{"formula": "BaGa₂", "sg": "Imma, #74", "xc": "r²SCAN", "mean Bader effective charge Q_B of Ba [e]": 1.13, "mean Bader effective charge Q_B of Ga [e]": -0.57}
{"formula": "Sr₂Zn₃AlSn₄", "sg": "P4̄m2, #115", "xc": "r²SCAN", "mean Bader effective charge Q_B of Sr [e]": 1.42, "mean Bader effective charge Q_B of Zn [e]": -0.14, "mean Bader effective charge Q_B of Al [e]": 0.93, "mean Bader effective charge Q_B of Sn [e]": -0.84}
{"formula": "Rb₄GeO₄", "sg": "P2₁/c, #14", "xc": "r²SCAN", "mean Bader effective charge Q_B of Rb [e]": 0.83, "mean Bader effective charge Q_B of Ge [e]": 2.32, "mean Bader effective charge Q_B of O [e]": -1.41}
{"formula": "ZrIr₂Zn", "sg": "P4/mmm, #123", "xc": "r²SCAN", "mean Bader effective charge Q_B of Zr [e]": 1.80, "mean Bader effective charge Q_B of Ir [e]": -1.10, "mean Bader effective charge Q_B of Zn [e]": 0.40}